Compound & Space group & System & Theory & Remark & Result & experiment \\
\hline
ordered In$_{0.25}$Ga$_{0.25}$Al$_{0.5}$P & No. 160 & -0.75% uniaxial strain along [0001] & PBEsol & - & volume 21.4 Å³ per atom & - \\
ordered In$_{0.8}$Al$_{0.2}$As & No. 160 & - & PET-MAD-S 1.6+D3(BJ) (machine-learned potential) & - & Hill shear modulus 26.87 GPa; Young's modulus (Voigt–Reuss–Hill average) 70.24 GPa; elastic stiffness coefficient c$_{11}$ 101.9 GPa; elastic stiffness coefficient c$_{12}$ 43.20 GPa; elastic stiffness coefficient c$_{13}$ 35.38 GPa; elastic stiffness coefficient c$_{33}$ 114.4 GPa & - \\
W$_{2}$TiMoSe$_{8}$ & No. 25 & at 1 GPa & r2SCAN+D3(BJ) & - & unit-cell edge length a 3.318 Å; b-axis length 12.71 Å; lattice parameter c 5.793 Å; density 7.774 g/cc; average nearest-neighbor distance ⟨d$_{NN}$⟩ 2.524 Å; shortest W–neighbor distance in the first coordination shell 2.519 Å & - \\
MgMnF$_{4}$ & No. 65 & +3% uniaxial strain along [010] & RPBE & - & volume 13.2 Å³ per atom & - \\
Cu$_{4}$Ga$_{2}$O$_{7}$ & No. 194 & - & r2SCAN & - & DOS near E$_{F}$ (about ±0.4 eV) 0.505 states/eV per atom; spin polarization near the Fermi level -77.49 %; largest single-site spin moment (m$_{max}$) 0.635 μB & - \\
CdSnO$_{2}$ & No. 107 & - & PBE & - & density 5.876 g/cc; average nearest-neighbor distance ⟨d$_{NN}$⟩ 2.187 Å; unit-cell edge length a 3.908 Å; lattice parameter c 9.736 Å; average nearest-neighbor distance at the 4-coordinate Cd site 2.297 Å & - \\
Cs$_{3}$AgS & No. 194 & - & SevenNet-l3i5 (machine-learned potential) & doubtful: it relaxed to a cell whose proportions differ from the given one's by over 8% & lowest zone-centre optic mode frequency (negative when imaginary) -36.67 cm-1 & - \\
TaLuS2 & P-6m2 & - & PBEsol & - & volume 20.2 Å³ per atom & - \\
rhombohedral GeTe & - & +2% biaxial strain in the (0001) plane, other dimensions held & PBE & - & lowest zone-centre optic mode frequency (negative when imaginary) 83.49 cm-1 & - \\
In2AlAs3 & P3m1 & - & PET-OMAD-S (machine-learned potential) & - & compression modulus 57 GPa & - \\
KFeF3 & I4/mcm & - & vdW-DF-C09 & - & DOS near E$_{F}$ (about ±0.2 eV) 0.810 states/eV per atom; spin polarization near the Fermi level -100 %; largest single-site spin moment (m$_{max}$) 3.645 μB & KFeF3 (perovskite, Pm-3m): ordered moment 4.4 μB (for Fe, neutron diffraction) \\
Y$_{2}$PdInSi$_{4}$ & No. 123 & - & PBEsol & - & density 5.869 g/cc; average nearest-neighbor distance ⟨d$_{NN}$⟩ 2.876 Å; unit-cell edge length a 4.279 Å; lattice parameter c 7.903 Å; average nearest-neighbor distance at the 12-coordinate Si site 2.951 Å & - \\